Computed values

PBEsol run on iron phosphate in C222₁, Fe-site Al (Al_Fe), 1 of 4 replaced (remark: not the ground state) finished: total spin moment ms of the cell = 15 Bohr magnetons, maximum site-projected spin moment = 3.753 Bohr magnetons
HSE06+D3 run on WSTe in R3m, nanosheet, 1L finished: cleavage energy = 0.35 J/m^2
HSE06 run on HgGa₄Sb₄Te(112̄0) in R3m, thickness t = 6.5 Å finished: IP = 5.07 eV
optB88-vdW run on Ti₂PdSi₂(100) in P4/mbm, thickness t = 12.4 Å (remark: doubtful: it includes the strain energy of another functional's geometry) finished: surface energy = 2.13 J/m^2
r2SCAN run on Hf₃WAl₈ in Cm, neutral Hf-site vacancy (V_Hf) (next to 12 Al, 1 Hf and 3 W), periodic cell with 36 atoms finished: electronic DOS in a window of about ±0.4 eV centered on the Fermi energy = 0.350 states/eV per atom
MS-PBEl run on Ca2Pd3Si in R-3m, As substituting for Si, 1 in 4 (remark: doubtful: it includes the strain energy of another functional's geometry) finished: energy of substitution = -0.26 eV
HSE06 run on Sc₃InS₆ in R3, S-site As (As_S) (site 2 of 2), 1 of 24 replaced finished: a-axis lattice constant = 6.507 Å, lattice constant c = 17.58 Å, mean distance between the dopant and its 4 nearest neighbours = 2.713 Å, change in cell volume per atom = 0.831 %
r2SCAN run on ordered Cd₀.₈Hg₀.₂S₀.₈Se₀.₂(010) in Cm, thickness t = 4.2 Å finished: computed Eg = 2.20 eV
LDA run on TiRuIr2O8 in Imm2 (remark: doubtful: it includes the strain energy of another functional's geometry) finished: mixing enthalpy with respect to I41md RuIrO₄ and I41md TiIrO₄ = 17.10 meV atom⁻¹
PET-MAD-S 1.6+D3(BJ) (machine-learned potential) run on BeZn₈Te₉ in Cm, pair arrangement: intermediate finished: energy of the pair relative to the two isolated defects = -0.040 eV
r2SCAN0 run on SrBi₂ZrO₆ in R3, neutral Zr-site vacancy (V_Zr), periodic cell with 40 atoms finished: computed widest gap in the density of states around EF = 3.110 eV, computed E_gap (HOMO-LUMO) = 3.110 eV
PBEsol run on Y2TeSe in P4mm, neutral Se-on-Te antisite, 32-atom cell finished: electronic DOS in a window of about ±0.4 eV centered on the Fermi energy = 0.517 states/eV per atom
PBEsol run on 4H-barium ruthenate in P6₃/mmc finished: heat of formation = -1.91 eV per atom
PBEsol run on Sc₄Pt₂AgZn in R3̄m, neutral Sc on the Pt site (Sc_Pt), periodic cell with 32 atoms finished: electronic DOS in a window of about ±0.4 eV centered on the Fermi energy = 0.839 states/eV per atom
HSE06 run on TiTa₂(110) in I4/mmm, thickness t = 13.9 Å finished: electronic DOS in a window of about ±0.2 eV centered on the Fermi energy = 1.131 states/eV per atom
HISS run on Au3Ag2Sn3 in P63/mcm, (11-20) surface, 8.2 Å film (remark: doubtful: the cells may differ in a second way, such as a distortion that only some of them made, so their differences needn't come from the stated change) finished: electronic DOS in a window of about ±0.2 eV centered on the Fermi energy = 0.265 states/eV per atom
AM05 run on magnesium sesquicarbide(001) in Pnnm, thickness t = 9.3 Å (remark: doubtful: it includes the strain energy of another functional's geometry) finished: surface energy = 1.14 J/m^2
r2SCAN run on ordered ZrS₁.₇₅Se₀.₂₅, S-site P (P_S) (site 3 of 3) in a sheet, 1 of 21 replaced finished: computed widest gap in the density of states around EF = 1.271 eV, computed E_gap (HOMO-LUMO) = 0.000 eV
r2SCAN run on Y4RuNi3 in P4/mmm, neutral Ru-on-Ni antisite (site 1 of 2), 32-atom cell finished: electronic DOS in a window of about ±0.4 eV centered on the Fermi energy = 0.550 states/eV per atom
MS1 run on MoGeSi in P4/nmm, neutral Si-site vacancy (V_Si), 24-atom host supercell, chemical potentials taken from the elemental phases (remark: doubtful: it includes the strain energy of another functional's geometry) finished: E_f = 2.55 eV
r2SCAN run on In₂Au₂Sn in P2₁/m finished: electronic DOS in a window of about ±0.2 eV centered on the Fermi energy = 0.317 states/eV per atom
optB88-vdW run on Rb₂MgMnF₆ in P4/mmm (remark: not the ground state) finished: computed widest gap in the density of states around EF = 2.046 eV, computed E_gap (HOMO-LUMO) = 2.046 eV
vdW-DF3-opt1 run on ZrPd9Sb2 in P4/mmm finished: electronic DOS in a window of about ±0.4 eV centered on the Fermi energy = 0.472 states/eV per atom
PET-MAD-S 1.6 (machine-learned potential) run on La2AgCu3 in Fmmm, Au substituting for Ag, 1 in 6 finished: energy of substitution = -1.16 eV
BEEF-vdW run on CoPtGe₄(112̄0) in R3̄m, thickness t = 4.1 Å finished: work function = 4.65 eV
r2SCAN run on SrPb₃ in Pm3̄m finished: electronic DOS in a window of about ±0.4 eV centered on the Fermi energy = 0.429 states/eV per atom
LDA run on Ta₂NbW₃C₆ in Cm, W-site Mo (Mo_W) (site 2 of 3), 1 of 6 replaced finished: electronic DOS in a window of about ±0.4 eV centered on the Fermi energy = 0.514 states/eV per atom
PBEsol run on SrCa₂YPt in P2/m finished: a-axis lattice constant = 5.424 Å, b = 5.673 Å, lattice constant c = 5.676 Å
r2SCAN run on Y₄AsSe₃ in I4/mmm, Se-site P (P_Se) (site 1 of 2), 1 of 12 replaced finished: electronic DOS in a window of about ±0.4 eV centered on the Fermi energy = 0.391 states/eV per atom
r2SCAN+SOC run on La₂AuAl₆Ge₄(101̄1) in R3̄m, thickness t = 11.0 Å (remark: doubtful) finished: electronic DOS in a window of about ±0.2 eV centered on the Fermi energy = 0.335 states/eV per atom
HSE06 run on YGe₃(110) in Cmcm, thickness t = 11.8 Å finished: electronic DOS in a window of about ±0.2 eV centered on the Fermi energy = 0.336 states/eV per atom
r2SCAN run on Mg₂RuIn in P6₃/mmc finished: volume = 19.3 Å^3/atom